Calculated properties

* SnAl4O7 (space group Pmn21): r²SCAN (remark: without LO-TO splitting) maximum zone-center phonon frequency (no LO-TO splitting) 1004 cm^-1
* Bi3CuZr5 (space group P63/mcm): r²SCAN (remark: without LO-TO splitting) maximum zone-center phonon frequency (no LO-TO splitting) 245 cm^-1
* Bi2Sr3BaO (space group I4mm): r²SCAN+rVV10 (remark: without LO-TO splitting) maximum zone-center phonon frequency (no LO-TO splitting) 263 cm^-1
* strontium ye'elimite (Sr4Al6O16S) (space group I-43m): r²SCAN (remark: has imaginary modes; without LO-TO splitting) maximum zone-center phonon frequency (no LO-TO splitting) 1125 cm^-1
* Ge3AsP2 (space group C2/m): r²SCAN+rVV10 (remark: without LO-TO splitting) maximum zone-center phonon frequency (no LO-TO splitting) 375 cm^-1
* MnP2S6 (space group C2): r²SCAN+rVV10 (remark: without LO-TO splitting) maximum zone-center phonon frequency (no LO-TO splitting) 590 cm^-1
* K3P11 (space group Pbcn): r²SCAN+rVV10 (remark: without LO-TO splitting) maximum zone-center phonon frequency (no LO-TO splitting) 463 cm^-1
* Sr6BiAl(BO3)6 (space group R-3): r²SCAN (remark: without LO-TO splitting) maximum zone-center phonon frequency (no LO-TO splitting) 1343 cm^-1
* FeSrP2O7 (space group P21/c): r²SCAN+U (remark: without LO-TO splitting) maximum zone-center phonon frequency (no LO-TO splitting) 1162 cm^-1
* K2NiF6 (space group Fm-3m): r²SCAN+U (remark: without LO-TO splitting) maximum zone-center phonon frequency (no LO-TO splitting) 655 cm^-1 [experiment: highest zone-centre phonon = 658 cm⁻¹ (nu3 Ni-F stretch)]
* MgSr3Ge2 (space group Ibam): r²SCAN (remark: without LO-TO splitting) maximum zone-center phonon frequency (no LO-TO splitting) 234 cm^-1
* MnNiCa2O6 (space group P312): r²SCAN+U (remark: without LO-TO splitting) maximum zone-center phonon frequency (no LO-TO splitting) 683 cm^-1
* K2MoO3(SeO3) (space group P21/c): r²SCAN (remark: without LO-TO splitting) maximum zone-center phonon frequency (no LO-TO splitting) 927 cm^-1
* IrSiTe (space group P21/c): r²SCAN (remark: without LO-TO splitting) maximum zone-center phonon frequency (no LO-TO splitting) 476 cm^-1
* Cd2OS (space group Cm): r²SCAN (remark: without LO-TO splitting) maximum zone-center phonon frequency (no LO-TO splitting) 442 cm^-1
* Ca2LiSiN3 (space group P21/c): r²SCAN (remark: without LO-TO splitting) maximum zone-center phonon frequency (no LO-TO splitting) 935 cm^-1
* YNbO2(TeO3)2 (space group Cmce): r²SCAN (remark: has imaginary modes; without LO-TO splitting) maximum zone-center phonon frequency (no LO-TO splitting) 939 cm^-1
* Ta2Ba3O7 (space group I4/mmm): r²SCAN (remark: without LO-TO splitting) maximum zone-center phonon frequency (no LO-TO splitting) 555 cm^-1
* BaAgGaF6 (space group P312): r²SCAN (remark: has imaginary modes; without LO-TO splitting) maximum zone-center phonon frequency (no LO-TO splitting) 529 cm^-1
* quadruple perovskite CaCu3Mn4O12 (space group Im-3): PBEsol+U (remark: without LO-TO splitting) maximum zone-center phonon frequency (no LO-TO splitting) 656 cm^-1
* Ag3InAs2O8 (space group C2/m): r²SCAN (remark: has imaginary modes; without LO-TO splitting) maximum zone-center phonon frequency (no LO-TO splitting) 841 cm^-1
* UO2(O2)·4H2O (space group C2/c): r²SCAN+rVV10 (remark: without LO-TO splitting) maximum zone-center phonon frequency (no LO-TO splitting) 3519 cm^-1
* Mn6O7F5 (space group Cm): r²SCAN+U (remark: without LO-TO splitting) maximum zone-center phonon frequency (no LO-TO splitting) 751 cm^-1
* Na2MoO6Se (space group P213): r²SCAN (remark: without LO-TO splitting) maximum zone-center phonon frequency (no LO-TO splitting) 919 cm^-1
* Cs2LiAsO4 (space group Cmc21): r²SCAN (remark: without LO-TO splitting) maximum zone-center phonon frequency (no LO-TO splitting) 844 cm^-1
* Ba(VO)2(PO4)2 (space group P21/c): r²SCAN+U (remark: without LO-TO splitting) maximum zone-center phonon frequency (no LO-TO splitting) 1195 cm^-1
* VBaTeO6 (space group P-31c): r²SCAN (remark: without LO-TO splitting) maximum zone-center phonon frequency (no LO-TO splitting) 719 cm^-1
* AgKBr3 (space group R-3c): r²SCAN+rVV10 (remark: has imaginary modes; without LO-TO splitting) maximum zone-center phonon frequency (no LO-TO splitting) 195 cm^-1
* La2ZnFeO6 (space group R-3): r²SCAN+U (remark: without LO-TO splitting) maximum zone-center phonon frequency (no LO-TO splitting) 627 cm^-1
* K2Co3V2O8(OH)2 (space group C2/m): r²SCAN+U (remark: without LO-TO splitting) maximum zone-center phonon frequency (no LO-TO splitting) 3562 cm^-1
* NiAgF3 (space group Cmcm): r²SCAN+U (remark: without LO-TO splitting) maximum zone-center phonon frequency (no LO-TO splitting) 492 cm^-1
* Nb9MoO25 (space group C2): r²SCAN+U (remark: without LO-TO splitting) maximum zone-center phonon frequency (no LO-TO splitting) 940 cm^-1